Computed values

Crystal & Space group & Case & Method & Remark & Defect formation enthalpy ΔH$_f$ [eV] \\
\hline
Rb2PdAgF6 & I4/mmm & neutral F vacancy (site 2 of 2), 30-atom cell, from the pure elements & SG4 & doubtful: it includes the strain energy of another functional's geometry & 2.6 \\
Ga$_3$Al$_2$N$_2$As$_3$ & Cm, monoclinic & neutral As interstitial, 40-atom cell, from the pure elements & DFT-HSE06 & doubtful: it includes the strain energy of another functional's geometry & 2.2 \\
KLi$_6$TaO$_6$ & R$\bar{3}$m, rhombohedral & neutral Ta vacancy, 56-atom cell, from the pure elements & DFT-r2SCAN & - & 18.3 \\
Cd$_{10}$SSe$_5$Te$_4$ & P1, triclinic & neutral Se vacancy (site 5 of 5), 40-atom cell, from the pure elements & N12 & doubtful: it includes the strain energy of another functional's geometry & 2.5 \\
Mg$_2$Pd$_3$Cu$_3$ & Pmmm, orthorhombic & neutral Mg antisite on the Cu site (next to 4 Cu, 4 Mg and 4 Pd), 32-atom cell, from the pure elements & BEEF-vdW & doubtful: it includes the strain energy of another functional's geometry & 0.1 \\
La$_2$Pd$_3$AuP$_4$ & P$\bar{4}$m2, tetragonal & neutral Au antisite on the Pd site (4-fold site), 40-atom cell, from the pure elements & vdW-DF2 & doubtful: it includes the strain energy of another functional's geometry & 1.3 \\
Ti$_3$Ir$_2$Pd & P4/mmm, tetragonal & neutral Ti antisite on the Pd site, 24-atom cell, from the pure elements & SOGGA11 & - & 1.4 \\
V15Pt & Pm-3m & neutral H interstitial, 32-atom cell, V-rich & DFT-HSE06 & doubtful: it includes the strain energy of another functional's geometry & -0.6 \\
NbRu$_3$Ge$_2$ & P4/mmm, tetragonal & neutral Ge antisite on the Nb site, 24-atom cell, from the pure elements & DFT-r2SCAN & doubtful & 0.0 \\
ScRhGaAl$_4$ & P4/mmm, tetragonal & neutral Al vacancy, 28-atom cell, from the pure elements & DFT-r2SCAN & - & 1.9 \\
Mg$_2$Ni$_3$As & R$\bar{3}$m, rhombohedral & neutral As antisite on the Ni site, 24-atom cell, from the pure elements & AM05 & doubtful: it includes the strain energy of another functional's geometry & 1.0 \\
Tl$_2$ZrSe$_3$ & P2$_1$/m, monoclinic & neutral Zr vacancy, 24-atom cell, from the pure elements & DFT-HSE06 & - & 7.1 \\